First-principles data

Q: What does RPBE on rescaled r2SCAN geometries give for the Ti-H pair (Ti on Cu's site and interstitial H) in Cu [Fm-3m] (108-site cell, d_pair = 1.96 Å, 4 host neighbors in common, CN(H–Cu) = 5) (remark: not checked against measurements)?
A: The binding energy (positive for attraction) is 0.137 eV.